Task: estimate the r²SCAN+rVV10 shifted to the HSE06 gap result for rhombohedral Rb$_{4}$CaBr$_{6}$ in R$\bar{3}$c.
Answer: refractive index n (λ → ∞) 1.67, electronic contribution to the dielectric constant 2.77, index of refraction at 589 nm 1.69, long-wavelength refractive-index anisotropy 0.006, optical anisotropy Δn (589 nm) 0.006 and Abbe number 37